Simulation summary

According to r2SCAN+rVV10, a surface Si atom (bonded to 3 Si, and to F of the adsorbate; 1.5 Å below the adsorbate-free surface's top heavy atom) beside reacted XeF2 (split into Xe (with no bond to the surface) and 2 × F (on Si)) on OH/H-terminated Si(100)-(2×1) (one of each per dimer, all OH on the same side of the dimer row) (coverage = 0.85/nm2) (remark: other products may be lower) has a shortest Si–Si bond of 2.35 Å, a length of the longest silicon–silicon bond of 2.41 Å and an interatomic distance of the Si-F bond (substrate to adsorbate) of 1.62 Å.